First-principles data

* BiPbRh2 in P-6m2, no. 187: r²SCAN volume 20.8 Å³/atom